Simulation summary

UAg<sub>3</sub>Sr<sub>2</sub>S<sub>6</sub> in C2/m was studied in r²SCAN, where its distance to the next valence band of its spin equals 0.02 eV.
Within r²SCAN, ordered MgRuSn<sub>0.5</sub>Ge<sub>0.5</sub> in P4mm is found to have a shear modulus of 43.3 GPa, a Young's modulus of 111 GPa, a Poisson ratio of 0.28, a density of 6.56 g/cm³, a hydrostatic bulk modulus of 86.1 GPa and a universal anisotropy index of 0.69.
Within r²SCAN, Al<sub>6</sub>GaAg<sub>12</sub> in R-3 is found to have a unscreened plasma energy of free electrons of 5.89 eV, a least unscreened plasma energy over polarisations of 5.61 eV, a lowest plasmon of 9.48 eV, a plasmonic quality −ε1/ε2 at 633 nm of 0.99, a sunlight absorbed by an opaque piece of 23 % and a daylight through a 10 nm film of 24 %.
Within r2SCAN+rVV10, CoTeBr in R3m is found to have a volume of 23 Å³/atom.
Within r²SCAN, NiAlCr4S8 in F-43m is found to have a Curie Weiss temperature of -86 K.
Within r2SCAN+rVV10, NaLiSn2I6 in R3 is found to have an energy above hull of 29 meV/atom, a cohesive energy of 2.69 eV/atom, a density of 4.57 g/cm³ and a formation energy with spin-orbit coupling of -0.834 eV/atom.
Within r²SCAN, Rh<sub>4</sub>RuTa<sub>5</sub> in P4/mmm is found to have an interband ε2 (0.5 eV) of 81, an interband ε2 (0.75 eV) of 29, an interband ε2 (1 eV) of 19, an interband ε2 (1.25 eV) of 17, an interband ε2 (1.5 eV) of 16 and an interband ε2 (2 eV) of 25.
Within r²SCAN, Y<sub>3</sub>Se<sub>4</sub>O<sub>12</sub>F in P6<sub>3</sub> is found to have a formation energy of -2.2 eV/atom.
RuSbP in P2<sub>1</sub>/c was studied in r²SCAN, where its mean interband ε2 from 800 to 2500 nm equals 29.
MoLiFr<sub>2</sub>Br<sub>6</sub> in Fm-3m was studied in r2SCAN+U+rVV10, where its mean Bader basin volume (Fr) equals 39.9 Å³, its mean Bader basin volume (Li) equals 4.1 Å³, its mean Bader basin volume (Mo) equals 15.3 Å³ and its mean Bader basin volume (Br) equals 35.8 Å³.
Within r2SCAN+rVV10, GaAgGe<sub>2</sub>Se<sub>6</sub> in Cc is found to have an elastic constant (C46) of 0.1 GPa.
Within r²SCAN, Y3Ir2Si4 in C2/m is found to have a colour CIELAB (L*) of 73, a colour CIELAB (a*) of 1, a colour CIELAB (b*) of 2 and a colour CIELAB (C*) of 3.